* thermal ALD cycle WBr5 → purge → SiH4 → purge → H2 → purge for WSi2 on Si-terminated WSi2(112) of the tetragonal phase, doses: 10 Pa for 2 s then 100 Pa for 10 s then 100 Pa for 10 s, with 5 s purges: a mean-field microkinetic model on r2SCAN+rVV10//rev-vdW-DF2 (worse than guessing on published processes) (remark: this model missed its lab check; growth from the precursor alone may be false; some by-products' volatility is assumed; saturation is unsure, as dense layers rebuild the surface; etching; that may be false, as this functional puts deposition too far uphill; the amount may depend on the film's assumed reach) net areal density of Si atoms added per cycle at 300 °C -0.71 atoms/nm², net areal density of W atoms added per cycle at 300 °C -0.35 atoms/nm²
* thermal ALD of TiSi2 on Si-terminated C54-TiSi2(111) from TiCpCl3, then SiCl4, then H2, doses: 10 Pa for 2 s then 100 Pa for 10 s then 100 Pa for 10 s, with 5 s purges: a mean-field microkinetic model on r2SCAN+rVV10//rev-vdW-DF2 (worse than guessing on published processes) (remark: this model missed its lab check; the model has no sink for the precursor's carbon, so any that stays limits growth; saturation is unsure, as dense layers rebuild the surface; no growth of TiSi2, with solid SiC favoured; that may be false, as this functional puts deposition too far uphill) net areal density of Si atoms added per cycle at 200 °C 0.00 atoms/nm², net areal density of Ti atoms added per cycle at 200 °C 0.00 atoms/nm², net areal density of Si atoms added per cycle at 300 °C 0.00 atoms/nm², net areal density of Ti atoms added per cycle at 300 °C 0.00 atoms/nm²
* thermal ALD of TaSi2 on Si-terminated TaSi2(10-12) from TaCp(CO)4, then SiHCl3, then H2, doses: 10 Pa for 2 s then 100 Pa for 10 s then 100 Pa for 10 s, with 5 s purges: a mean-field microkinetic model on r2SCAN+rVV10//rev-vdW-DF2 (worse than guessing on published processes) (remark: this model missed its lab check; the model has no sink for the precursor's carbon, so any that stays limits growth; saturation is unsure, as dense layers rebuild the surface; no growth of TaSi2, with solid SiC favoured; that may be false, as this functional puts deposition too far uphill) net areal density of Si atoms added per cycle at 100 °C 0.00 atoms/nm², net areal density of Ta atoms added per cycle at 100 °C 0.00 atoms/nm²